r2SCAN run on Ba₂MgAg₃In₄ (space group P4̄m2, #115) finished: magnitude of the Mg quadrupole coupling constant = 2.43 MHz, position of the highest-frequency peak in the magnesium NQR spectrum = 0.730 MHz
r²SCAN+U run on BaLaCuCoO₅ (space group P4mm, #99) finished: magnitude of the La quadrupole coupling constant = 52.8 MHz, position of the highest-frequency peak in the lanthanum NQR spectrum = 11.3 MHz, Vzz at the Cu nucleus = -11.1 ×10²¹ V/m², (Vxx − Vyy)/Vzz at the Cu site = 0.00, magnitude of the Cu quadrupole coupling constant = 58.8 MHz, position of the highest-frequency peak in the copper NQR spectrum = 29.4 MHz
r²SCAN+rVV10 run on Rb4AuOI (space group Cmcm) finished: magnitude of the I quadrupole coupling constant = 58.2 MHz, position of the highest-frequency peak in the iodine NQR spectrum = 17.3 MHz
r²SCAN+U+rVV10 run on NiRe₂O₈·4H₂O (space group P1̄, #2) finished: magnitude of the Re quadrupole coupling constant = 175 MHz, position of the highest-frequency peak in the rhenium NQR spectrum = 49.5 MHz
r2SCAN run on Sc₃Zr₃CuTe₂ (space group P6̄2m, #189) finished: magnitude of the Zr quadrupole coupling constant = 19.1 MHz, position of the highest-frequency peak in the zirconium NQR spectrum = 5.52 MHz, Vzz at the Cu nucleus = -3.22 ×10²¹ V/m², (Vxx − Vyy)/Vzz at the Cu site = 0.00, magnitude of the Cu quadrupole coupling constant = 17.1 MHz, position of the highest-frequency peak in the copper NQR spectrum = 8.57 MHz
r²SCAN+U run on Sr₂NiRuO₆ (space group I4/m, #87) finished: magnitude of the Ni quadrupole coupling constant = 3.74 MHz, position of the highest-frequency peak in the nickel NQR spectrum = 1.87 MHz, Vzz at the Ru nucleus = -1.06 ×10²¹ V/m², (Vxx − Vyy)/Vzz at the Ru site = 0.00, magnitude of the Ru quadrupole coupling constant = 11.8 MHz, position of the highest-frequency peak in the ruthenium NQR spectrum = 3.53 MHz
r2SCAN run on Hf₂Al (space group I4/mcm, #140) finished: magnitude of the Al quadrupole coupling constant = 4.97 MHz, position of the highest-frequency peak in the aluminum NQR spectrum = 1.49 MHz
r2SCAN run on KLi2AsO4 (space group I-42m) finished: magnitude of the Li quadrupole coupling constant = 0.224 MHz, position of the highest-frequency peak in the lithium NQR spectrum = 0.112 MHz, Vzz at the As nucleus = -1.58 ×10²¹ V/m², (Vxx − Vyy)/Vzz at the As site = 0.00, magnitude of the As quadrupole coupling constant = 11.9 MHz, position of the highest-frequency peak in the arsenic NQR spectrum = 5.93 MHz
r2SCAN run on LaCo2SiC (space group Cmcm) finished: magnitude of the Co quadrupole coupling constant = 45.8 MHz, position of the highest-frequency peak in the cobalt NQR spectrum = 9.68 MHz, Vzz at the Si nucleus = 1.87 ×10²¹ V/m², (Vxx − Vyy)/Vzz at the Si site = 0.22, Vzz at the C nucleus = -2.93 ×10²¹ V/m², (Vxx − Vyy)/Vzz at the C site = 0.36
r²SCAN+rVV10 run on Cs₂(SH)I (space group P2₁/m, #11) finished: magnitude of the S quadrupole coupling constant = 31.3 MHz, position of the highest-frequency peak in the sulfur NQR spectrum = 15.6 MHz, Vzz at the I nucleus = 3.00 ×10²¹ V/m², (Vxx − Vyy)/Vzz at the I site = 0.08, magnitude of the I quadrupole coupling constant = 49.9 MHz, position of the highest-frequency peak in the iodine NQR spectrum = 14.9 MHz
r²SCAN+U run on ZnTiMo(PO4)3 (space group R3c) finished: magnitude of the Ti quadrupole coupling constant = 1.10 MHz, position of the highest-frequency peak in the titanium NQR spectrum = 0.236 MHz, Vzz at the Mo nucleus = 2.32 ×10²¹ V/m², (Vxx − Vyy)/Vzz at the Mo site = 0.00, magnitude of the Mo quadrupole coupling constant = 1.24 MHz, position of the highest-frequency peak in the molybdenum NQR spectrum = 0.371 MHz
r2SCAN run on BaNbRuAs₂ (space group I4̄m2, #119) finished: magnitude of the Nb quadrupole coupling constant = 61.4 MHz, position of the highest-frequency peak in the niobium NQR spectrum = 10.2 MHz, Vzz at the Ru nucleus = 8.30 ×10²¹ V/m², (Vxx − Vyy)/Vzz at the Ru site = 0.00, magnitude of the Ru quadrupole coupling constant = 92.4 MHz, position of the highest-frequency peak in the ruthenium NQR spectrum = 27.7 MHz
r2SCAN run on Ta₂V₃Mn (space group P6₃/mmc, #194) finished: magnitude of the V quadrupole coupling constant = 0.705 MHz, position of the highest-frequency peak in the vanadium NQR spectrum = 0.150 MHz, Vzz at the Mn nucleus = -1.51 ×10²¹ V/m², (Vxx − Vyy)/Vzz at the Mn site = 0.00, magnitude of the Mn quadrupole coupling constant = 12.1 MHz, position of the highest-frequency peak in the manganese NQR spectrum = 3.62 MHz
r²SCAN+rVV10 run on Na₂Sc₂NpSe₆ (space group C2/m, #12) finished: magnitude of the Sc quadrupole coupling constant = 1.31 MHz, position of the highest-frequency peak in the scandium NQR spectrum = 0.278 MHz
r²SCAN+rVV10 run on Na₂CaI₂Br₂ (space group C2/m, #12) finished: magnitude of the Ca quadrupole coupling constant = 1.62 MHz, position of the highest-frequency peak in the calcium NQR spectrum = 0.345 MHz, Vzz at the I nucleus = 15.2 ×10²¹ V/m², (Vxx − Vyy)/Vzz at the I site = 0.23, magnitude of the I quadrupole coupling constant = 253 MHz, position of the highest-frequency peak in the iodine NQR spectrum = 75.2 MHz
r2SCAN run on Mn₂Pd₅As (space group Pbam, #55) finished: magnitude of the As quadrupole coupling constant = 36.6 MHz, position of the highest-frequency peak in the arsenic NQR spectrum = 18.3 MHz